First-principles data

Compound  Case  Method  Remark  Nuclear quadrupole interaction constant C_Q(¹¹⁵In) [MHz]
amorphous InGaO_x (In/Ga = 2/1)  In atom (bonded to 5 O; to 6 O without the defect; 3.63 Å from the defect) at interstitial H (charge -1; as H on metal; nearest metals In at 1.8 Å, In at 2.0 Å, In at 3.0 Å, In at 3.4 Å and Ga at 3.5 Å)  HSE06 on r²SCAN geometries  such values missed their lab check, which had only other elements; a learned potential made the glass; usually not the lowest form at this charge; includes a lasting rearrangement of the glass  347
amorphous InZnO_x (In/Zn = 5/1)  In atom (bonded to 5 O at 2.04 to 2.41 Å), defect-free, quenched sample 7  HSE06 on r²SCAN geometries  such values missed their lab check, which had only other elements; a learned potential made the glass  162
amorphous InZnO_x (In/Zn = 2/1)  In atom (bonded to 6 O; 3.99 Å from the defect) at an O vacancy holding one H (charge +1; as H on metal; the missing O was bonded to 3 In; nearest metals In at 2.1 Å, In at 2.2 Å, In at 2.5 Å, Zn at 3.1 Å and Zn at 3.1 Å)  HSE06 on r²SCAN geometries  such values missed their lab check, which had only other elements; a learned potential made the glass  -253
amorphous InZnO_x (In/Zn = 1/1)  In atom (bonded to 5 O; to 4 O without the defect; 2.60 Å from the defect) at interstitial H (charge +1; as a hydroxyl; nearest metals Zn at 2.5 Å, In at 2.6 Å, In at 2.6 Å, In at 2.7 Å and In at 3.1 Å)  LAK on r²SCAN geometries  such values missed their lab check, which had only other elements; a learned potential made the glass; includes a lasting rearrangement of the glass  196